r2SCAN meta-GGA gives the (010) facet of InGa₂P₂Sb [Imm2] (film thickness 8.2 Å) an ionization potential (IP) of 4.5 eV.